DFT results

## yttrium hypocarbide electride, (101̄1) slab, 12.2 Å slab
r²SCAN results
mean distance to the nearest neighbour: 2.418 Å
distance between the film's outermost nuclei: 10.73 Å
shortest distance between two atoms: 2.344 Å

## Sc₄Ru₃Si (P4/mmm), (110) slab, 6.9 Å slab
r²SCAN results
mean distance to the nearest neighbour: 2.693 Å
distance between the film's outermost nuclei: 5.165 Å
shortest distance between two atoms: 2.618 Å

## ZnInGa (C2/m), (001) slab, 6.0 Å slab
GGA-PBEsol results
mean distance to the nearest neighbour: 2.665 Å
distance between the film's outermost nuclei: 4.767 Å
shortest distance between two atoms: 2.594 Å

## copper iron tin sulphide (Cu₂FeSnS₄) (I4̄2m), (100) slab, 13.5 Å slab
GGA-PBEsol results
remark: not the ground state
mean distance to the nearest neighbour: 2.244 Å
distance between the film's outermost nuclei: 13.14 Å
shortest distance between two atoms: 2.125 Å